Computed values

LiLu2O2(BO3) (space group Pbam), (101)-oriented surface by DFT (r2SCAN) => surface energy 1.06 J/m²
Ba2Cu3O5 (space group Cmmm) by hybrid DFT (HSE06) => free path beyond which half of the heat is carried at 300 K by the Boltzmann equation in HSE06 18.5 nm, share of the heat-carrying phonons' scattering that is by four-phonon collisions at 300 K by the Boltzmann equation in HSE06 7.0 %
NaNbO2(10-10) (space group P63/mmc) by DFT (r2SCAN) => surface energy 1.62 J/m²
Co3NiSi8 (space group Pm-3m) by DFT (r2SCAN) => volume 12.6 Å³ per atom
ordered Mg0.5Cd0.5Sb2 (space group F222), temperature: 300, mass of: Mg, mass: 112.4 by Boltzmann equation in r2SCAN+rVV10, with Mg's mass set to 112.4 => share of the lattice thermal conductivity that is tunnelling between modes at 300 K by the Boltzmann equation in r2SCAN, with one element's mass changed 4.10 %, share of the heat-carrying phonons' scattering that is by four-phonon collisions at 300 K by the Boltzmann equation in r2SCAN, with one element's mass changed 10.2 %, free path beyond which half of the heat is carried at 300 K by the Boltzmann equation in r2SCAN, with one element's mass changed 43.5 nm, lattice thermal conductivity along a at 300 K by the Boltzmann equation in r2SCAN, with one element's mass changed 1.29 W/(m K), lattice thermal conductivity along b at 300 K by the Boltzmann equation in r2SCAN, with one element's mass changed 1.75 W/(m K), lattice thermal conductivity along c at 300 K by the Boltzmann equation in r2SCAN, with one element's mass changed 2.55 W/(m K)
CaNi2O4 (space group P21/m), (010) surface by DFT (r2SCAN) => surface energy 0.70 J/m²
Be9Si3N10 (space group Pm) by r2SCAN+rVV10 => formation energy -1.32 eV per atom
RbNi2P2 (space group C2/m) by DFT (r2SCAN) => magnetic moment 0.00 μB per atom